At the r2SCAN on r2SCAN+rVV10 geometries level, a surface Hf atom (bonded to 6 O, and to Cl of the adsorbate; 1.2 Å below the adsorbate-free surface's top heavy atom) beside intact adsorbed Cl2 on monoclinic HfO₂(001) hydroxylated to 7.6 bridged OH groups/nm² (adsorbed at an areal density of 0.95/nm²) shows a net Bader charge of the hafnium atom in the ground state of 2.62 e and a Bader charge on core-ionised Hf, counting the hole's positive charge of 2.75 e.
According to r2SCAN+rVV10, Y,W-codoped polar orthorhombic HfO₂ (Pca2₁) with 12.5% Y and 6.25% W on the cation sites (0 GPa, Hf₂₆Y₄W₂O₆₄ quasirandom supercell, single configuration) has a mean strain-clamped static permittivity, electronic plus ionic of 22.6, a static k value along the long a-axis at fixed strain of 19.3, a low-frequency dielectric constant along [010], clamped cell of 25.2 and a low-frequency dielectric constant along [001], the polar axis, at constant strain of 23.4.
At the r²SCAN level, interstitial O near the interface of orthorhombic Hf0.5Zr0.5O2(100) on amorphous Al2O3 (0.6 Å into the orthorhombic Hf0.5Zr0.5O2 from interface 1, bonded to 1 Hf + 1 O + 1 Zr at charge 0, bonded to 2 Al + 1 Hf + 1 Zr at charge -2) (remark: one site in one model; the defect moves or rebonds away from this site; its depth differs with its charge; the same calculation in HSE06 missed its lab check) shows an effective U for charge state -1 of -0.63 eV.
At the HSE level, Bi(Mo) in 2H-MoSe₂ (remark: not converged with the cell's size; spin-orbit coupling matters here, and is left out; this method missed its lab check) shows a (0/-1) defect level above the top of the valence band of 0.49 eV and a (0/-1) defect level below the bottom of the conduction band of 0.92 eV.
At the rev-vdW-DF2//r2SCAN+rVV10 level, the reaction O-Ti(NEtMe)3* + H2O → O-Ti(NEtMe)2(OH)* + HNEtMe (co-reactant's ligand exchange; following O-H* + Ti(NEtMe)4 → O-Ti(NEtMe)3* + HNEtMe; the grafted Ti is bonded to one O of the surface) on hydroxylated anatase TiO₂(001) with 4.7 terminal OH/nm² (surface cell area 1.28 nm²) (remark: not checked against measurements; the starting surface has a lower form) shows an energy of adsorption before reaction, with negative values for bound states of -0.29 eV, a net reaction energy including product desorption, from separated reactants to separated products of -0.49 eV, an E_rxn with the gaseous product still adsorbed, relative to the separated reactants of -0.77 eV and an energy needed to release the adsorbed product into the gas phase of 0.28 eV.
At the HSE06 ΔSCF on r2SCAN geometries level, Sc(Al)-Sc(Al) in wurtzite AlN (P6₃mc) (charge 0, atom: Sc with 5 N at 2.04 to 2.88 Å, part of the defect) (remark: such values missed their lab check, which had only other elements) shows a Sc 2p core-level binding energy shift relative to substitutional Sc on the Al site in charge state 0 of -0.07 eV.
At the GGA-PBEsol level, the band of the antisymmetric deformation of CH3 bonded to N (mixed with the antisymmetric deformation of CH3 bonded to C; scissor of CH2 bonded to C and N; 5 modes per cell) at the reacting site before the step O-H* + (O)2Hf(NEtMe)2* → (O)3Hf(NEtMe)* + HNEtMe (earlier: Hf(NEtMe)4 binds at O-H and loses NEtMe as HNEtMe, then the grafted group loses NEtMe as HNEtMe to another O-H) on amorphous SiO₂ surface with 4.1 OH groups per nm² (1.5 nm² supercell) (remark: not checked against measurements; one small patch, and a learned potential made the glass) shows an out-of-plane IR intensity per cell of 11 km/mol.
At the PBEsol on rescaled r2SCAN geometries level, interstitial N paired with interstitial O in cubic Co (Fm3̄m) (supercell of 108 sites, d(N–O) = 2.54 Å, 2 host neighbors in common, CN(N–Co) = 6, CN(O–Co) = 6) (remark: not checked against measurements) shows a binding energy Eb (positive values indicate an attractive interaction) of -0.183 eV.
At the transition-state theory with Eckart tunneling on PW6B95-D3(BJ)//ωB97X-D3(BJ) level, the gas-phase ligand exchange Ru(CH2CHCH2)2(cod) + SiH3N(CH3)2 → Ru(CH2CHCH2)(N(CH3)2)(cod) + SiH3CH2CHCH2 (cod: 1,5-cyclooctadiene) (remark: not checked against measurements; part of the path wasn't followed, so the barrier may be higher) shows a log10 of the high-pressure-limit rate constant (cm³ molecule⁻¹ s⁻¹) at 100 °C of -41.8, a log10 of the high-pressure-limit rate constant (cm³ molecule⁻¹ s⁻¹) at 200 °C of -36.5, a log10 of the high-pressure-limit rate constant (cm³ molecule⁻¹ s⁻¹) at 300 °C of -33.1 and a log10 of the high-pressure-limit rate constant (cm³ molecule⁻¹ s⁻¹) at 400 °C of -30.6.
According to harmonic transition-state theory on r2SCAN+rVV10//rev-vdW-DF2, the elementary step Co(CO)₃(NO)* → Co(CO)₃* + NO* on CoSi(100) (Co/Si termination) precovered with 4.3 I per nm² (1.17 nm² surface supercell) (remark: the same calculation in rev-vdW-DF2 missed its lab check on clean surfaces' barriers; any barrier to entering the layer is left out; the slab's lower magnetic state isn't used; may be too fast, as any rise to the separated fragments isn't counted) has a log10 of the reactive sticking coefficient at 300 °C, neglecting site blocking by the layer of 0.0.
At the r2SCAN-D4/SMD//B3LYP-D4 level, the oxidative attack of aqueous H₂O₂, together with HF, on the Si–Ge bond of the SiGe model cluster SiH₂(OH)-GeH₃ (+3 explicit H2O, [preassociated etchant] = 1 M, stepwise oxidation) (remark: this method missed its lab check; ωB97M-V's barriers for Ge and SiGe are far above those from measured etch rates) shows a Gibbs energy of activation at 25 °C taken as the largest increase from the reactants or any preceding minimum of 51.1 kJ/mol and a log₁₀(k_TST/s⁻¹) per bond (25 °C, [preassociated etchant] = 1 M) of 3.8.
According to HSE, Cu on Y's site in cubic Y2O3 (Ia-3) (charge +1, spin 1/2, on the Y site with 6 O at a mean 2.28 Å, about C1 symmetry, nucleus: Y with 6 O at 2.21 to 2.37 Å, 2.37 Å from the atom with the most spin) (remark: hardly checked against measurements for such a metal; the isotropic part lacks core polarization) has an isotropic part of the ⁸⁹Y hyperfine tensor of 5.00 MHz and a ⁸⁹Y dipolar hyperfine coupling constant T (A∥ = A_iso + 2T) of 0.19 MHz.
According to RPBE//rev-vdW-DF2, the reaction Rh(C2H4)2(acac)* → Rh(CH3C(O)CHC(CH2)O)(C2H4)2* + H* on Rh(211) precovered with 1.7 acac per nm² (1.78 nm² cell, acac: acetylacetonate) (remark: any barrier to entering the layer is left out) has an apparent activation energy relative to the gas-phase reactant of 2.71 eV.
According to harmonic transition-state theory on optB88-vdW//rev-vdW-DF2, the reaction Si3H8* → SiH3SiHSiH3* + H* on Si-terminated tetragonal WSi2(112) precovered with 6.4 Br per nm² (1.24 nm² cell) (remark: the same calculation in rev-vdW-DF2 missed its lab check on clean surfaces' barriers; the layer has a lower arrangement that the search missed; the surface itself rearranges; the layer rearranges into a higher form than its reference, and a lower one may exist) has a log10 of the reactive sticking coefficient at 300 °C, neglecting site blocking by the layer of -10.0.
According to G0W0@ωB97X-D3(BJ)//ωB97X-D3(BJ), gaseous TeMe(NEt2) (name: (diethylamido)(methyl)tellurium) (remark: not checked against measurements) has a negative of the energy of occupied level 14 relative to vacuum, counted from the highest, degenerate levels grouped of 20.1 eV, a negative of the energy of occupied level 15 relative to vacuum, counted from the highest, degenerate levels grouped of 20.1 eV, a negative of the energy of occupied level 16 relative to vacuum, counted from the highest, degenerate levels grouped of 22.7 eV, a negative of the energy of occupied level 17 relative to vacuum, counted from the highest, degenerate levels grouped of 22.9 eV, a negative of the energy of occupied level 18 relative to vacuum, counted from the highest, degenerate levels grouped of 24.4 eV and a negative of the energy of occupied level 19 relative to vacuum, counted from the highest, degenerate levels grouped of 27.5 eV.
At the HSE06-D3(BJ)//r2SCAN+rVV10 level, the etch step F(g) → F (on its neighbour Si), with none of the surface's bonds parted, though Ge-Si is stretched to 3.0 Å (the first reaction of F• near the Ge-Si back bond of (*Si)2(*SiF)GeF) on Si₀.₅Ge₀.₅(100)-(2×1) with its dimer atoms each bearing one F (near the site: one Si atom starts bonded to Si at 2.35, Ge at 2.39, Ge at 2.40, Ge at 2.40 Å, 1.22 nm² cell) (remark: not checked against measurements; its electronic state is in doubt; one random arrangement of the alloy) shows a ΔE_rxn (separated reactants → product) of -3.20 eV.
According to HSE, Ni on S's site in free-standing monolayer 1T-SnS2 (remark: the same atoms are lower as another defect; such sites, shapes and spins missed their lab check) has a total spin moment, charge state +2 of 2 Bohr magnetons, a nearest-neighbour Ni–S distance in charge state +2 of 2.28 angstrom, a Bader charge on Ni (q = +2) of 0.68 e, a total spin moment, charge state +1 of 1 Bohr magnetons, a nearest-neighbour Ni–S distance in charge state +1 of 2.25 angstrom and a Ni atom height h relative to the outer atomic plane of the sheet at charge +1 of 0.05 angstrom.
According to r2SCAN+rVV10, the reaction O(g) → O(surface) on clean GaAs(110) surface after uptake of 13.3 O atoms/nm² (surface unit cell of 1.35 nm²) (remark: this method missed its lab check on metals; a rebuilt layer, which a real surface needn't reach) has an avg. reaction energy, zero to current coverage of -5.39 eV.
According to CCSD(T)//ωB97X-D3(BJ), the gas-phase dissociative ionization e⁻ + GaMe2(NEtMe) → GaMe2 + NEtMe⁺ (rearranged) + 2 e⁻ (remark: not checked against measurements) has a thermodynamic energy threshold E_thr at 0 K of 8.78 eV.
At the RPBE//r2SCAN+rVV10 level, the reaction HCl(g) → HCl(surface, split or whole) on restructured hexagonal La₂O₃(0001) surface, hydroxylated with OH groups, onto which 6.7 HCl per nm² have been adsorbed (surface unit cell of 1.20 nm²) (remark: not checked against measurements; a rebuilt layer, which a real surface needn't reach) shows an interval-averaged reaction energy (coverage from 5.0/nm² to the current coverage) of -0.98 eV.
At the r²SCAN level, Ti transport along the coincidence interface of Mo(110) with TaN(0001) of WC type, Ta-terminated (near-coincidence 15:14 cell, rotated through 0.4°, TaN layer under 1.4% and -0.7% in-plane strain) (remark: this method missed its lab check; an idealized interface) shows a relative stability of substitutional Ti (energy above the lowest-energy Ti state there) of 0.00 eV and an excess energy of the Ti_Mo–V_Mo defect complex over the most favorable Ti state there of 2.95 eV.
According to optB88-vdW//rev-vdW-DF2, C2* → 2 C* on the Si/Ti-terminated Ti₅Si₃(0001) surface (remark: the same calculation in rev-vdW-DF2 missed its lab check; the program warned about an electronic state; an adsorbed atom has sunk below the surface) has a reaction barrier measured from the adsorbed reactant of 0.33 eV.
According to RPBE-D3//r2SCAN+rVV10, O₃ adsorption on GaN(0001) with Cl coverage of three quarters relative to the top Ga atoms (coverage 0.95 per nm², reacted: 2 of its O on 1 Ga, Cl came loose from the slab, and in the surface 4 Ga-Cl bonds opened and 2 Ga-Cl bonds formed) (remark: not checked against measurements; the slab has an unscreened polarization field; other products may be lower) has a reactive adsorption energy from the gas (negative if exothermic) of 0.09 eV.
At the r²SCAN level, C trapped at a vacancy of Nb in NbSi2 (P6222) (C next to 4 Si, including the vacancy's formation, C taken from CH4 with release of H2, removed Nb referred to the pure element) (remark: not checked against measurements) shows a heat of solution without zero-point correction of 7.04 eV and a heat of solution with zero-point correction of 6.46 eV.